{"formula": "GaIn3AsP3", "sg": "Pm", "xc": "r2SCAN", "mean atomic volume [Å³ per atom]": 24.9}